{"formula": "CaMn(PO4)2", "sg": "No. 147", "xc": "r²SCAN+U", "nearest-neighbour P–O distance [Å]": 1.51, "nearest-neighbour Mn–O distance [Å]": 1.88, "nearest-neighbour Ca–O distance [Å]": 2.72}
{"formula": "Ba2N2Se", "sg": "No. 15", "xc": "r²SCAN+rVV10", "nearest-neighbour N–N distance [Å]": 1.23, "nearest-neighbour Ba–N distance [Å]": 2.67, "nearest-neighbour Ba–Se distance [Å]": 3.24}
{"formula": "YSc5", "sg": "No. 155", "xc": "DFT-r2SCAN", "nearest-neighbour Sc–Sc distance [Å]": 3.28, "nearest-neighbour Y–Sc distance [Å]": 3.34}
{"formula": "Ca2NiFeN2", "sg": "Pmmm", "xc": "DFT-r2SCAN", "nearest-neighbour Ni–N distance [Å]": 1.77, "nearest-neighbour Fe–N distance [Å]": 1.82, "nearest-neighbour Ca–N distance [Å]": 2.51}
{"formula": "RbBe2P3O10", "sg": "C2/c", "xc": "DFT-r2SCAN", "nearest-neighbour P–O distance [Å]": 1.50, "nearest-neighbour Be–O distance [Å]": 1.60, "nearest-neighbour Rb–O distance [Å]": 2.98}
{"formula": "CaZrTeO6", "sg": "No. 163", "xc": "DFT-r2SCAN", "nearest-neighbour Te–O distance [Å]": 1.93, "nearest-neighbour Zr–O distance [Å]": 2.11, "nearest-neighbour Ca–O distance [Å]": 2.41}
{"formula": "CuAl2-type Ta2Ni", "xc": "DFT-r2SCAN", "nearest-neighbour Ni–Ni distance [Å]": 2.42, "nearest-neighbour Ta–Ni distance [Å]": 2.62}
{"formula": "NiRhIn2", "sg": "P4/mmm", "xc": "DFT-r2SCAN", "nearest-neighbour Ni–In distance [Å]": 2.71, "nearest-neighbour Rh–In distance [Å]": 2.77}